Simulation summary

Crystal  System  Functional  Remark  Isotropic component of the ¹⁷O hyperfine tensor [MHz]  Smallest-magnitude ¹⁷O A-tensor principal component [MHz]  Intermediate-magnitude ¹⁷O A-tensor principal component [MHz]  ¹⁷O hyperfine tensor eigenvalue of greatest magnitude [MHz]
low-density a-InGaZnO4 (ρ = 5.53 g/cm³)  O atom (neighbours Ga at 1.87 Å (which has 3 O), Ga at 1.91 Å (4 O), In at 2.29 Å (6 O), In at 2.46 Å (6 O); 2.96 Å from the defect) at an O vacancy (charge +1; the missing O was bonded to 2 Ga and 2 Zn; nearest metals Zn at 1.8 Å, Ga at 2.1 Å, Ga at 2.4 Å, Zn at 2.6 Å and Ga at 3.1 Å)  LAK on r2SCAN geometries  not checked against measurements; a learned potential made the glass; this form is never the stable one in HSE06  -29.6  -20.3  -20.6  -47.9
amorphous indium gallium zinc oxide with an atomic ratio of In:Ga:Zn = 1:3:6  O atom (neighbours Zn at 1.88 Å (which has 3 O), Zn at 1.89 Å (4 O), In at 2.04 Å (5 O); 2.84 Å from the defect) at an O vacancy (charge +1; the missing O was bonded to 4 Zn; nearest metals Zn at 1.8 Å, Zn at 2.1 Å, Zn at 2.7 Å, Zn at 2.8 Å and Ga at 3.5 Å)  LAK on r2SCAN geometries  not checked against measurements; a learned potential made the glass; this form is never the stable one in HSE06  -46.8  -39.7  -39.9  -60.7
amorphous Ga2O3  O atom (neighbours Ga at 1.83 Å (which has 4 O), Ga at 1.92 Å (3 O), Ga at 1.94 Å (4 O); 2.78 Å from the defect) at an O vacancy holding one H (charge 0; as H on metal; the missing O was bonded to 3 Ga; nearest metals Ga at 1.8 Å, Ga at 1.9 Å, Ga at 2.1 Å, Ga at 3.1 Å and Ga at 3.3 Å)  r²SCAN  not checked against measurements; a learned potential made the glass; this form is never the stable one in HSE06  -40.8  -33.6  -33.7  -55.1
amorphous In-Ga-O with In:Ga = 1:1  O atom (neighbours Ga at 1.84 Å (which has 4 O), In at 2.05 Å (3 O), In at 2.19 Å (5 O); 1.9 Å from the defect) at an O vacancy holding one H (charge 0; as H on metal; the missing O was bonded to 3 In and 1 Ga; nearest metals In at 1.6 Å, Ga at 2.2 Å, In at 2.3 Å, In at 3.3 Å and Ga at 3.6 Å)  HSE06 on r2SCAN geometries  not checked against measurements; a learned potential made the glass; this form is never the stable one in HSE06  -35.5  -20.8  -21.2  -64.4
amorphous Ga-Zn-O with Ga:Zn = 1:1  O atom (neighbours Ga at 1.86 Å (which has 5 O), Ga at 1.94 Å (5 O), Zn at 1.99 Å (5 O), Zn at 2.16 Å (5 O); 2.51 Å from the defect) at interstitial H (charge 0; as H on metal; nearest metals Zn at 1.7 Å, Zn at 2.4 Å, Ga at 2.6 Å, Zn at 2.9 Å and Ga at 3.0 Å)  r²SCAN  a learned potential made the glass; this form is never the stable one in HSE06  -36.4  -19.7  -19.9  -69.5
amorphous In-Ga-Zn oxide (In:Ga:Zn = 2:3:1)  O atom (neighbours In at 2.12 Å (which has 5 O), In at 2.22 Å (5 O), In at 2.24 Å (6 O), In at 2.36 Å (4 O); 3.19 Å from the defect) at an O vacancy (charge +1; the missing O was bonded to 1 In and 2 Ga; nearest metals Ga at 1.8 Å, In at 1.9 Å, Ga at 2.8 Å, Ga at 3.2 Å and Ga at 3.6 Å)  HSE06 on r2SCAN geometries  not checked against measurements; a learned potential made the glass; this form is never the stable one in HSE06  -43.8  -32.5  -32.8  -66.2
amorphous indium gallium zinc oxide with an atomic ratio of In:Ga:Zn = 1:1:2  O atom (neighbours Ga at 1.87 Å (which has 4 O), Zn at 1.99 Å (4 O), In at 2.09 Å (4 O), Zn at 2.28 Å (5 O); 3.78 Å from the defect) at an O vacancy holding one H (charge 0; as H on metal; the missing O was bonded to 2 In and 2 Zn; nearest metals In at 1.9 Å, Zn at 2.0 Å, Zn at 2.2 Å, In at 2.7 Å and Zn at 3.5 Å)  r²SCAN  not checked against measurements; a learned potential made the glass; this form is never the stable one in HSE06  -38.8  -29.2  -29.5  -57.7
amorphous Ga-Zn-O with Ga:Zn = 5:1  O atom (neighbours Ga at 1.90 Å (which has 4 O), Ga at 1.92 Å (4 O), Zn at 2.01 Å (4 O); 2.64 Å from the defect) at an O vacancy (charge +1; the missing O was bonded to 3 Ga; nearest metals Ga at 1.7 Å, Ga at 1.7 Å, Ga at 1.9 Å, Ga at 3.2 Å and Zn at 3.3 Å)  r²SCAN  not checked against measurements; a learned potential made the glass; this form is never the stable one in HSE06  -184  -168  -168  -216